Task: estimate the PET-OMAD-S (machine-learned potential) result for MgZn₄S₃Te₂ (R3m).
Answer: second-order elastic constant C44 13.07 GPa, νH 0.338, speed of sound (longitudinal, polycrystalline) 4.282 km/s, vt (polycrystal) 2.118 km/s and Debye temperature ΘD from the average sound velocity 247.8 K

Q: What does PET-OMat-S (machine-learned potential) give for EuHCl (europium hydride chloride) (P4/nmm)?
A: The second-order elastic constant C44 is 27.20 GPa, the νH is 0.229, the speed of sound (longitudinal, polycrystalline) is 3.590 km/s, the vt (polycrystal) is 2.130 km/s and the Debye temperature ΘD from the average sound velocity is 264.0 K.

Q: What does PET-OMat-S (machine-learned potential) give for Hf₂Zr₂TiN₅ (I4mm)?
A: The second-order elastic constant C44 is 107.1 GPa, the νH is 0.268, the speed of sound (longitudinal, polycrystalline) is 6.709 km/s, the vt (polycrystal) is 3.777 km/s and the Debye temperature ΘD from the average sound velocity is 554.0 K.

Task: estimate the SevenNet-l3i5 (machine-learned potential) result for BaRhO6I (P312).
Answer: second-order elastic constant C44 33.66 GPa, νH 0.331, speed of sound (longitudinal, polycrystalline) 4.954 km/s, vt (polycrystal) 2.492 km/s and Debye temperature ΘD from the average sound velocity 331.1 K

Task: estimate the PET-MAD-S 1.6 (machine-learned potential) result for Ga₃Al₂N₃P₂ (R3m).
Answer: second-order elastic constant C44 63.68 GPa, νH 0.265, Vickers hardness (empirical model) 10.60 GPa, speed of sound (longitudinal, polycrystalline) 7.189 km/s, vt (polycrystal) 4.064 km/s and Debye temperature ΘD from the average sound velocity 553.9 K

Task: estimate the HSE06+D3 result for AlSCl (P3m1).
Answer: second-order elastic constant C44 2.71 GPa and νH 0.276

Task: estimate the r2SCAN result for Al₇P₄Sb₃ (R3).
Answer: second-order elastic constant C44 37.78 GPa, νH 0.257, Vickers hardness (empirical model) 6.408 GPa, speed of sound (longitudinal, polycrystalline) 6.212 km/s, vt (polycrystal) 3.553 km/s and Debye temperature ΘD from the average sound velocity 407.9 K

Task: estimate the PET-OMAD-S+D3(BJ) (machine-learned potential) result for Cu₂SnBr₆ (R3̄).
Answer: second-order elastic constant C44 8.33 GPa and νH 0.273